Calculated properties

Q: What does r2SCAN give for Sc4AsS4 (#87)?
A: The volume is 20.3 Å³/atom.

Task: estimate the SevenNet-0 (machine-learned potential) result for intermetallic Nb2Cr4Mo3 (#164).
Answer: volume 14.5 Å³/atom